Computed values

Task: estimate the r2SCAN+rVV10 result for an isolated slab with 8 metal-atom layers built from bulk ferroelectric Pca21 HfO2 in the (101) orientation (polar axis c, in-plane lattice relaxed, with areas as cut, with 1 × (OH⁻ added on the positive face and H⁺ added on the negative face) per 36 Å² cell) (remark: not checked against measurements).
Answer: effective coordination number in cation layer 7, counted from the positively polarized surface 6.3 and effective coordination number in cation layer 8, counted from the positively polarized surface 5.2

Task: estimate the r2SCAN+rVV10 result for an isolated slab with 8 metal-atom layers built from bulk ferroelectric Pca21 ZrO2 in the (101) orientation (polar axis ∥ c, 1 O removed and 1 NH put in instead at each surface of a 37 Å² cell) (remark: not checked against measurements; it may have no barrier to the lower form; only metastable).
Answer: effective coordination number in cation layer 7, counted from the positively polarized surface 6.1 and effective coordination number in cation layer 8, counted from the positively polarized surface 5.0